Computed values

Task: estimate the r2SCAN+rVV10 result for the etch step (*O)3Ti(OH) + HF(g) + H2O(g) → (*O)3TiF + H2O(g) + H2O(g) (HF replacing OH, with H2O as the proton's relay; Ti in place of the reacting Si atom) on (101) surface of α-cristobalite SiO2 with a single-silanol density of 4.9 nm⁻² (simulation cell of 1.63 nm²) (remark: the saddle covers only a later part of the step).
Answer: zero-point correction to the activation barrier (from the start of the path) -0.03 eV and ZPE(TS) − ZPE(separated reactants) 0.24 eV

Task: estimate the r2SCAN+rVV10 result for the reaction SiH4(g) → SiH3* + H* (dissociative adsorption) at the two atoms of one dimer (bare Si and bare Si) on clean Si(001)-2x1 with its in-plane lattice constant changed by +3.0% (A = 2.51 nm² per surface cell).
Answer: ZPE shift of the forward reaction barrier, from the adsorbed state -0.02 eV, ΔZPE of the transition state relative to the separated reactants 0.02 eV, ZPE correction to the adsorption energy of the unreacted adsorbed state 0.04 eV and difference in zero-point energy between the product and the separated reactants (product minus reactants) 0.06 eV

Task: estimate the r2SCAN+rVV10 result for the reaction Cl* + H* → HCl(g) (recombinative desorption) at two bonded surface atoms (Si-Cl and Ge-H) on otherwise H-covered Si(110) (1.25 nm² cell).
Answer: zero-point correction to the activation barrier -0.07 eV and ΔZPE of reaction (to separated products) -0.08 eV

Task: estimate the r2SCAN+rVV10 result for the reaction SnH3* → SnH* + H2(g) (elimination from an adsorbed fragment; the group's H leaves with one of its own H atoms) at two bonded surface atoms (Ge-SnH3 and Ge-H) on otherwise H-terminated Ge(110) (A = 1.36 nm² per surface cell) (remark: the surface rearranged as it relaxed).
Answer: zero-point correction to the activation barrier -0.08 eV and ΔZPE of reaction (to separated products) -0.11 eV